Ba2NpF8 in C2/m | hybrid DFT (HSE06) | calculated smallest valence-to-conduction band separation at the same k-point: 3.99 eV
Ba-Rh-In compound Ba$_4$RhIn in C2/c | DFT (r2SCAN) | ρλ along the worst axis: 78.8 ×10⁻¹⁶ Ω m² | transport spin polarization P$_t$: 20 %
rubidium protactinium iodide RbPaI$_6$ in C2/m | r²SCAN+rVV10 | principal EFG component V$_{zz}$ at the Rb site: -1.79 ×10²¹ V/m² | EFG asymmetry parameter η at the Rb site: 0.48 | Rb quadrupolar coupling constant C$_Q$ (absolute value): 5.78 MHz | highest NQR transition frequency for Rb: 3.00 MHz | principal EFG component V$_{zz}$ at the Pa site: 4.57 ×10²¹ V/m² | EFG asymmetry parameter η at the Pa site: 0.42
Ag1 Be2 F8 Rb3 in P-3m1 | DFT (r2SCAN) | n-type DOS effective mass: 0.74 m_e | CB effective density of states at 300 K: 1.6e+19 cm⁻³ | energy distance from the lowest conduction band to the next: 2.82 eV | valence band DOS mass: 42 m_e | effective density of states at the valence band edge at 300 K: 6.8e+21 cm⁻³ | VB1–VB2 splitting: 0.00 eV